Calculated properties

At the HSE06 level, N on O's site next to Sc on Hf's site in HfO2 [Pca21] (charge +3, spin 1/2, on the O site with 3 Hf at a mean 2.10 Å, about C1 symmetry, nucleus: O with 1 N at 1.35 Å, 1 Sc at 2.27 Å and 2 Hf at 2.30 to 2.43 Å, 1.35 Å from the atom with the most spin) (remark: the electron may be partly the host's own) shows a ¹⁷O isotropic hyperfine coupling constant of -18.6 MHz, an axial component of the ¹⁷O hyperfine tensor, (A∥ − A_iso)/2 of -26.7 MHz, a ¹⁷O quadrupole coupling constant of -12.6 MHz, an electric field gradient asymmetry parameter of 0.51, a spin density integrated over the atom's Voronoi cell of 0.143 electrons and a s-orbital spin population in the atom's PAW sphere of 0.003 electrons. According to HSE06, C on O's site next to Hf on Al's site in α-Al2O3 [R-3c] (charge 0, spin 1/2, about C1 symmetry, nucleus: O with 3 Al at 1.84 to 1.99 Å and 1 Hf at 2.06 Å, 4.05 Å from the atom with the most spin) has a ¹⁷O isotropic hyperfine coupling constant of -15.7 MHz, an axial component of the ¹⁷O hyperfine tensor, (A∥ − A_iso)/2 of -4.35 MHz, a ¹⁷O quadrupole coupling constant of 2.25 MHz, an electric field gradient asymmetry parameter of 0.80, a spin density integrated over the atom's Voronoi cell of 0.023 electrons and a s-orbital spin population in the atom's PAW sphere of 0.002 electrons.